{"compound": "a free-standing (001) film of 6 cation layers cut from monoclinic (P21/c) HfO2", "system": "2×1 cell, bare, doped with 2 Dy for Hf and 1 O vacancy per 53 Å² cell, dopants in the outermost cation layer", "method": "r2SCAN on r2SCAN+rVV10 geometries", "remark": "not checked against measurements", "solution energy per dysprosium atom from bixbyite Dy₂O₃, releasing monoclinic HfO₂ [eV per Dy]": -0.192, "doping-induced change in the vacuum level difference (dopant-side surface minus opposite surface) [eV]": -0.65}
{"compound": "free-standing (001) slab of polar orthorhombic (Pca21) Hf₀.₅Zr₀.₅O₂ with 6 cation layers", "system": "polar c axis, alternate Hf and Zr layers, 1 × 2 in-plane cell, OH⁻/H⁺ passivation (2 of each, OH⁻ on the positive face, H⁺ on the negative face), 2 Dy-for-Hf substitution and 1 O vacancy per 53 Å² cell, dopants in the middle of the film", "method": "LDA on r2SCAN+rVV10 geometries", "remark": "not checked against measurements; includes the doped film's leaving its phase; includes a move of the O vacancy to the surface", "solution energy per dysprosium atom from bixbyite Dy₂O₃, releasing monoclinic HfO₂ [eV per Dy]": -0.316}
{"compound": "free-standing (100) slab of polar orthorhombic (Pca21) ZrO₂ with 6 cation layers", "system": "Dy-doped in the outermost cation plane, 2 Zr replaced and 1 O removed per 1×2 cell of 51 Å², no adsorbates, polar axis c", "method": "one-shot HSE06 on r2SCAN+rVV10 orbitals and geometries", "remark": "not checked against measurements; the doped film is only metastable", "solution energy per dysprosium atom from bixbyite Dy₂O₃, releasing monoclinic ZrO₂ [eV per Dy]": 0.245}